formula, symmetry, system, functional, remark, relative change in volume ΔV/V0 [%]
3R-MoS₂, "R3m, No. 160", at a pressure of 1.5 GPa, PBE+D3(BJ), -, -2.696
NiScO₃, "P4mm, No. 99", at a pressure of 3 GPa, DFT-PBEsol, -, -2.167
GeSiC₂, "P6̄m2, No. 187", at a pressure of 2 GPa, PBE+D3(BJ), -, -4.889
Nb₂HfN₃, "P4/mmm, No. 123", at a pressure of 6 GPa, DFT (r2SCAN), -, -1.868
TaAgP₂, "R3̄m, No. 166", at a pressure of 2.5 GPa, DFT-PBEsol, -, -2.294
In₂CdGeO₆, "P6̄m2, No. 187", at a pressure of 10 GPa, DFT-PBE, -, -7.632
TiYSc2O6, R32, at 10 GPa, DFT-PBE, -, -6.873
CO2, P6222, at 12 GPa, DFT (r2SCAN), -, -4.154
TiBi₂HgO₆, "P4mm, No. 99", at a pressure of 2 GPa, PBE+D3(BJ), -, -2.709
RuCoNiSi6, P3m1, at 3 GPa, DFT-PBEsol, -, -1.621
ReNbS₂Te₂, "P6̄m2, No. 187", at a pressure of 3 GPa, PBE+D3(BJ), -, -5.302
PtSeTe, P3m1, at 1 GPa, PBE+D3(BJ), -, -1.312
Zr2HfO6, I4/mmm, at 3 GPa, DFT (r2SCAN), -, -1.100
Ga₃InSe₂S₂, "P3m1, No. 156", at a pressure of 3 GPa, PBE+D3(BJ), -, -7.316
AlMn₂As₃, "P6̄m2, No. 187", at a pressure of 6 GPa, DFT-PBEsol, "doubtful: the run may have ended in a false, metastable or unconverged electronic or spin state", -6.379
Rh₂Th, "P6₃/mmc, No. 194", at a pressure of 6 GPa, DFT (r2SCAN), -, -3.503
Ti₂NiMgO₆, "R3, No. 146", at a pressure of 7.5 GPa, DFT-PBEsol, -, -3.639
Ir2Cu3Al3, P-6m2, at 6 GPa, DFT-PBE, -, -3.563
ZnGeN₂, "R3m, No. 160", at a pressure of 6 GPa, DFT-PBEsol, -, -3.279
CdHgSr₄Ge₂, "R3̄m, No. 166", at a pressure of 1 GPa, DFT-PBEsol, -, -2.488
MoWP₂Br₂, "P6̄m2, No. 187", at a pressure of 1 GPa, rev-vdW-DF2, -, -1.483
MgLu2O4, I4/mmm, at 3 GPa, DFT (LDA), -, -1.556
ZnCdSSe, "P3m1, No. 156", at a pressure of 2 GPa, DFT-PBEsol, -, -3.037
Sn₂NiCu₄Ag, "R3m, No. 160", at a pressure of 4 GPa, DFT-PBEsol, -, -2.794
GeSnSTe, "P4/mmm, No. 123", at a pressure of 2 GPa, DFT (r2SCAN), -, -3.454
ZrHf₄N₅, "R3̄m, No. 166", at a pressure of 3 GPa, DFT-PBEsol, -, -1.018
Ag3Cu2NiSn2, R3m, at 4 GPa, DFT-PBEsol, -, -3.153
In₂MgGeO₆, "P6̄m2, No. 187", at a pressure of 2 GPa, DFT (LDA), -, -1.132
TiRuCN, "P6₃mc, No. 186", at a pressure of 2 GPa, DFT (r2SCAN), -, -1.399
Pd₃Pt₂Ge₂Si₃, "P3m1, No. 156", at a pressure of 10 GPa, DFT (r2SCAN), -, -6.761
CuAl₂, "I4/mmm, No. 139", at a pressure of 3 GPa, DFT-PBEsol, -, -2.653
ZnTe, "P6₃mc, No. 186", at a pressure of 4 GPa, DFT-PBEsol, -, -6.558